DFT results

strontium lead selenide SrPbSe2 in P4/mmm / DFT (LDA) / calculated lowest direct bandgap: 0.757 eV
ordered In0.2Al0.8As0.6Sb0.4 in Cm / HSE12 / calculated lowest direct bandgap: 2.000 eV / directional harmonic mean hole mass ⟨1/m_h*⟩⁻¹: 0.223 mₑ